Simulation summary

r2SCAN+rVV10 gives a shorted metal/ferroelectric/metal capacitor with P4mm BaTiO3 (001) on SrO-ended SrRuO3(001) (bottom) and under SrO-ended SrVO3(001) (top) (17 cation planes thick, ending in TiO2, cubic perovskite SrRuO3 and cubic perovskite SrVO3 strained to fit the film, abrupt single-domain model, polarized away from the top interface, planes counted from the interface that the polarization points away from) (remark: not checked against measurements) a layer-averaged cation Bader charge (cation layer 1) of 2.30 e, a layer-averaged cation Bader charge (cation layer 2) of 1.56 e, a layer-averaged cation Bader charge (cation layer 3) of 2.30 e, a layer-averaged cation Bader charge (cation layer 4) of 1.56 e, a layer-averaged cation Bader charge (cation layer 5) of 2.29 e and a layer-averaged cation Bader charge (cation layer 6) of 1.56 e.
r2SCAN+rVV10 predicts that a shorted capacitor of polar (Pca21) Hf0.5Zr0.5O2 (001) between O-ended IrO2(100) electrodes (8 cation planes thick, ordered alloy, rutile IrO2 strained to fit the film, abrupt single-domain model, polarization counted from cubic fluorite, with 1/2 O added for each outermost cation at its top interface, polarized toward the top interface, planes counted from the interface that the polarization points away from) (remark: not checked against measurements; an electrode reconstructed) has a layer-averaged cation Bader charge (cation layer 1) of 2.66 e, a layer-averaged cation Bader charge (cation layer 2) of 2.67 e, a layer-averaged cation Bader charge (cation layer 3) of 2.67 e, a layer-averaged cation Bader charge (cation layer 4) of 2.67 e, a layer-averaged cation Bader charge (cation layer 5) of 2.67 e and a layer-averaged cation Bader charge (cation layer 6) of 2.67 e.
r2SCAN+rVV10 gives a shorted capacitor of polar (Pca21) Hf0.5Zr0.5O2 (001) between Mo(110) electrodes (8 cation planes thick, ordered alloy, bcc Mo strained to fit the film, abrupt single-domain model, polarization counted from cubic fluorite, with W in place of the metal of the electrode's first plane at its top interface, polarized toward the top interface, planes counted from the interface that the polarization points away from) (remark: not checked against measurements) a layer-averaged cation Bader charge (cation layer 1) of 2.46 e, a layer-averaged cation Bader charge (cation layer 2) of 2.67 e, a layer-averaged cation Bader charge (cation layer 3) of 2.67 e, a layer-averaged cation Bader charge (cation layer 4) of 2.67 e, a layer-averaged cation Bader charge (cation layer 5) of 2.67 e and a layer-averaged cation Bader charge (cation layer 6) of 2.67 e.
r2SCAN+rVV10 predicts that a wurtzite Al0.67Sc0.33N(0001) capacitor with short-circuited Mo(110) electrodes (8 cation planes thick, ordered alloy with zigzag chains of the rarer cation, bcc Mo strained to fit the film, abrupt single-domain model, with Sc in place of all the outermost cations at its top interface, polarized away from the top interface, planes counted from the interface that the polarization points away from) (remark: not checked against measurements) has a layer-averaged cation Bader charge (cation layer 1) of 1.73 e, a layer-averaged cation Bader charge (cation layer 2) of 2.19 e, a layer-averaged cation Bader charge (cation layer 3) of 2.22 e, a layer-averaged cation Bader charge (cation layer 4) of 2.22 e, a layer-averaged cation Bader charge (cation layer 5) of 2.22 e and a layer-averaged cation Bader charge (cation layer 6) of 2.22 e.